Simulation summary

Crystal, Theory, Remark, Thermodynamic threshold (T = 0 K) [eV]
the gas-phase dissociative electron attachment e⁻ + SnMe(OMe) → SnMe⁻ + OCH3, ωB97M-V//ωB97X-D3(BJ), not checked against measurements, 2.49